zircon-type scandium vanadate, temperature: 300, grain: 20, mass of: Sc, mass: 88.9
functional: Boltzmann equation in PET-MAD, on a structure that the potential relaxed and DFT didn't, with Sc's mass set to 88.9
average lattice thermal conductivity at room temperature for a grain size of 20 nm (BTE, machine-learning potential, atomic mass of one element changed): 2.53 W/mK